{"compound": "tetragonal CuO₂Zn", "space_group": "P4mm, no. 99", "method": "LDA", "formation energy per atom [eV/atom]": -0.97}